Calculated properties

rhombohedral SrMg<sub>2</sub>ScAu<sub>4</sub> (R-3m), neutral Mg on the Sc site, periodic cell with 32 atoms by SOGGA → D(E) averaged from about 0.4 eV below to about 0.4 eV above E<sub>F</sub> 0.490 states/eV per atom